Computed values

| crystal | space group | system | method | remark | result |
|---|---|---|---|---|---|
| α-quartz SiO2(0001) with 9.7 geminal silanols per nm², then modified (OH replaced by F: 6.3 per nm²) | - | recoil ejection of SiF2 from the surface, kick along the outward normal to the group SiF2 as a whole, which has 2 Si-O bonds to the surface and whose Si lies 1.28 Å below the highest atom, 1.44 nm² cell at 0 K, one trajectory after a recoil of 17.77 eV | r2SCAN molecular dynamics | may be off, as the trajectory didn't conserve energy well | height gain of the SiF2 after 278.23 fs 3.51 Å; height gain of the SiF2 after 344.23 fs 4.01 Å |
| overlayer of CH3C on the N-terminated (10-11) surface of ε-TaN | - | cell cross-section 1.12 nm^2 | r2SCAN+rVV10//rev-vdW-DF2 | not checked against measurements; the surface itself rearranges; at best metastable in rev-vdW-DF2; lies above a mixture of thinner and denser layers in rev-vdW-DF2 | average formation energy per adsorbate with respect to CH4 and H2 gases, 8.9 adsorbates/nm² 2.39 eV |
| the reaction CuCl* → Cu* + Cl* on Al-terminated θ-CuAl2(001) precovered with 21.9 Cu per nm² | - | 1.46 nm² cell | rev-vdW-DF2 | this method missed its lab check on clean surfaces' barriers; the layer has a lower arrangement that the search missed; the surface itself rearranges; the layer rearranges into a lower form than its reference; the layer is metastable; no saddle was found on the path; a reactant or product has no intact minimum; the top lies below the separated reactants or products | energy of the highest point on the proposed path relative to the gas-phase reactant -3.22 eV |
| bare W(110) | - | ordered monolayer of the thiol C8H18S (R-SH → RS* + ½ H2, R = octyl), 4.04 molecules per nm², 2 per cell | rev-vdW-DF2 | this kind of calculation missed its lab check; such tilts were far too large | avg. tail tilt vs. surface normal 44 degrees |
| amorphous HfO2 with 6.7 OH per nm² | - | reaction O-H* + HfCl4 → O-HfCl3* + HCl at a full inhibitor layer of butanethiol (bound by BuSH + OH* → C4H9S* + H2O; 3.3 per nm²), 1.19 nm² cell, gas at 10 Pa | transition-state theory on HSE06-D3(BJ)//r2SCAN+rVV10 | not checked against measurements; from a constrained structure, not a true saddle; one patch of a glass that a learned potential made; with estimated vibrations | base-10 logarithm of the per-site net rate in s⁻¹ at 150 °C, assuming no competing reactions 3.7; base-10 logarithm of the per-site net rate in s⁻¹ at 250 °C, assuming no competing reactions 4.1; base-10 logarithm of the per-site net rate in s⁻¹ at 350 °C, assuming no competing reactions 4.1 |
| non-crystalline In-Zn oxide of metal composition In:Zn = 1:1 | - | In atom (bonded to 6 O at 2.12 to 2.55 Å), pristine, quenched model 4 | r2SCAN with semicore states | such values missed their lab check, which had only other elements; a learned potential made the glass | quadrupole coupling constant C_Q of ¹¹⁵In -179 MHz |
| OH-terminated amorphous Al2O3 (7.2 OH nm⁻²) | - | reaction O-H* + MoOCl4 → O-MoOCl3* + HCl at a full inhibitor layer of acetylacetone (enol) (bound by Hacac + OH* → C5H7O2* + H2O; 3.6 per nm²), in-plane cell area 1.11 nm², pressure of the gas 10 Pa | transition-state theory on HSE06-D3(BJ)//r2SCAN+rVV10 | not checked against measurements; from a constrained structure, not a true saddle; one patch of a glass that a learned potential made; the slab has a lower form; with estimated vibrations | lg of the reactive collision probability at the surface at 400 °C -13.2 |
| stack of HfO2 (monoclinic, (010) orientation) between TiN(001) electrodes with its oxygen content raised by 7.5 atoms/nm² | - | model's 12 O atoms bonded to two Hf and one Ti in the monoclinic HfO2(010) in a stack | PBEsol on r2SCAN geometries | atoms' shifts narrowly missed their lab check; one small model of the interface; the shift's zero is unsure by a few tenths of an eV | mean O 1s core-electron binding energy (CEBE) shift in the initial-state picture, relative to the mean CEBE 3–5.5 Å from the metal in monoclinic HfO2(010) -0.12 eV; minimum initial-state O 1s core-level shift relative to the mean line position 3 to 5.5 Å from the metal in monoclinic HfO2(010) -0.29 eV; upper end of the range of initial-state oxygen 1s XPS shifts from the mean peak position in monoclinic HfO2(010) at a distance of 3 to 5.5 Å from the metal 0.10 eV |
| SiClI2(ads) → SiI2(ads) + Cl(ads) on Si-terminated tetragonal WSi2(112) | - | - | RPBE//rev-vdW-DF2 | not checked against measurements; a pose with a barely broken bond is lower | ΔE of reaction with adsorbates at infinite separation -0.37 eV |
| dissociative ionization of gas-phase WOS by electron impact to give WS⁺ + O + 2e⁻ | - | - | B2GP-PLYP-D3(BJ)//ωB97X-D3(BJ) | not checked against measurements; a ground state's spin is unsure; spin-contaminated | thermochemical threshold at 0 K 14.74 eV |
| clean Ru(0001) | - | reaction Hf(NMe2)4 → C8H23HfN4* + H* (by C-H scission; Hf(NMe2)4 = tetrakis(dimethylamido)hafnium) at a full inhibitor layer of trichloro(propyl)silane (bound by Si(nPr)Cl3 → SiC3H7Cl* + 2 Cl*; 1.3 per nm²), less one molecule per cell,, in-plane cell area 1.57 nm², pressure of the gas 10 Pa | transition-state theory on rev-vdW-DF2//r2SCAN+rVV10 | not checked against measurements; the inhibitors move aside, over an unknown barrier; with estimated vibrations | Arrhenius activation energy at 250 °C, relative to the adsorbed state 0.44 eV; common logarithm of the forward reaction rate coefficient (per second, from the adsorbed state) at 250 °C 8.9; lg(k_rev/s⁻¹), T = 250 °C 4.6; lg of the reactive collision probability at the surface at 250 °C 0.0 |
| Cl-adsorbed freestanding monolayer MoSe2 | - | coverage of 0.66 nm⁻² | ωB97M-V//r2SCAN+rVV10 | not checked against measurements | adsorbate binding energy E_b (more negative = stronger binding) -0.64 eV; adsorption energy with respect to 1/2 Cl2(g) 0.61 eV |
| Si (elemental silicon) | Fd-3m | periodically ordered alloy containing 1 C_Si per 32 Si lattice sites, charge-neutral Si31C cell with I-43m symmetry, under [111] uniaxial tensile stress, remaining stresses zero | PBEsol | - | true tensile stress σ at ε = 1% 1.83 GPa; true tensile stress σ at ε = 2.5% 4.49 GPa; true tensile stress σ at ε = 5% 8.68 GPa; true tensile stress σ at ε = 7.5% 12.4 GPa; true tensile stress σ at ε = 10% 15.6 GPa; true tensile stress σ at ε = 12.5% 18.2 GPa |
| surface reaction AlH(CH3)2F_ad → Al(CH3)2F_ad + H_ad on Al-terminated RuAl(100) in the presence of 13.0 coadsorbed F per nm² | - | cell cross-section 1.07 nm^2 | harmonic transition-state theory on RPBE//rev-vdW-DF2 | the layer rearranges into a higher form than its reference, and a lower one may exist; an adsorbed state may be short-lived; the surface itself rearranges; no saddle, and the path may rise further | log10 k_b (s⁻¹ per site, unit coverages) at 300 °C 13.1 |
| amorphous In-Ga-Zn oxide (In:Ga:Zn = 4:2:3) | - | O atom (neighbours Ga at 1.81 Å (which has 4 O), Ga at 1.85 Å (4 O), Zn at 2.13 Å (4 O), In at 2.35 Å (6 O); 3.1 Å from the defect) at an O vacancy (charge +2; the missing O was bonded to 1 In, 1 Ga and 2 Zn; nearest metals Zn at 2.3 Å, Zn at 2.3 Å, Ga at 2.9 Å, Ga at 3.2 Å and In at 3.7 Å) | LAK with a full core hole on r2SCAN geometries | such values missed their lab check; a learned potential made the glass; includes a lasting rearrangement of the glass | E_onset(with defect) − E_onset(without defect) for the same atom's O K-edge absorption 0.06 eV; centre-of-gravity shift of the O K-edge absorption spectrum with respect to the same atom in the defect-free cell -0.11 eV |
| B4C (tetraboron carbide) | Cm | tin at the carbon position, substitutional site 2a, coordination number 6 with B ligands, mean bond length at the site 1.74 Å | r2SCAN with HSE06 band edges | such peaks were too low in GaN | PL peak position for radiative hole capture by the -2 charge state 2.87 eV |
| N on O's site in amorphous In-Ga-Zn oxide (In:Ga:Zn = 5:1:3) | - | at an O site originally bonded to Ga at 1.85 Å, Zn at 1.94 Å, Zn at 1.95 Å, Fermi level at the conduction band minimum, against ½N2 and ½O2 | DD-PBE0 | a learned potential made the glass; not checked against measurements, and a related check on crystals missed; a single hole may be bound too weakly; one site in one model | E_f (q = 0) 4.38 eV |
| TaBr4/TaSi2(10-12) (Si-terminated) | - | - | rev-vdW-DF2 | this method missed its lab check | adsorption energy ΔE_ads (exothermic negative) -3.12 eV; reaction energy of formation from solid tantalum, gaseous HBr and gaseous H2 -5.44 eV |
| HfO2 (Pca2₁) doped with Ce at 6.25% of the cation sublattice | - | epitaxially strained to the (001) plane of the polar phase at 0% biaxial strain, in its own lowest-energy orientation, single Hf30Ce2O64 SQS | r2SCAN+rVV10 | - | cell volume per cation 33.61 Å3; mean of the two in-plane normal stresses (positive in tension) 0.0 GPa |
| elementary step *SiI + *H → *HI + *Si on the Ni-terminated (100) surface of δ-phase Ni2Si (b < a < c setting) | - | - | RPBE//rev-vdW-DF2 | a bond is so stretched that an adsorbate may be little more than its pieces; a lower path, on which other bonds change too, may exist | activation barrier with respect to the separately adsorbed reactants 1.19 eV |
| a-Si3N4 with 4.3 NH2/nm² and 4.3 NH/nm² | - | reaction [C2H2N3]* + MoCl5 → Cl* + [C2H2N3]MoCl4 at a full inhibitor layer of 1,2,4-triazole (bound by triazole + NH2* → C2H2N3* + NH3; 3.4 per nm²), in-plane cell area 1.16 nm², pressure of the gas 10 Pa | transition-state theory on HSE06-D3(BJ)//r2SCAN+rVV10 | not checked against measurements; from a constrained structure, not a true saddle; its edge-sharing tetrahedra may be unusually reactive; one patch of a glass that a learned potential made; the slab has a lower form; with estimated vibrations | Arrhenius activation energy at 400 °C, relative to the adsorbed state 2.58 eV; common logarithm of the forward reaction rate coefficient (per second, from the adsorbed state) at 400 °C -6.1; lg(k_rev/s⁻¹), T = 400 °C 0.2; lg of the reactive collision probability at the surface at 400 °C -13.9 |
| gas-phase electron-impact dissociative ionization Mo(NH3) + e⁻ → Mo⁺ + NH3 + 2e⁻ | - | - | r2SCAN-D4//ωB97X-D3(BJ) | not checked against measurements; a ground state's spin is unsure | thermochemical threshold at 0 K 7.70 eV |
| bond scission of adsorbed CH3C(CH)CH3 that gives CH3C(C)CH3* and H* on rhodium (111) | - | - | harmonic transition-state theory on RPBE//rev-vdW-DF2 | - | log10 k_fwd (s⁻¹) at 200 °C 12.7; log10 k_fwd (s⁻¹) at 300 °C 12.8; log10 k_fwd (s⁻¹) at 400 °C 12.9; log10 k_b (s⁻¹ per site, unit coverages) at 300 °C 7.4 |
| gaseous MoO(OH)⁻ | - | triplet, anion of: hydroxooxomolybdenum | ωB97X-D3(BJ) | - | harmonic vibrational frequency of mode 1 of 6 (ascending order) 148 cm⁻¹; harmonic vibrational frequency of mode 2 of 6 (ascending order) 290 cm⁻¹; harmonic vibrational frequency of mode 3 of 6 (ascending order) 475 cm⁻¹; harmonic vibrational frequency of mode 4 of 6 (ascending order) 622 cm⁻¹; harmonic vibrational frequency of mode 5 of 6 (ascending order) 974 cm⁻¹; harmonic vibrational frequency of mode 6 of 6 (ascending order) 3967 cm⁻¹ |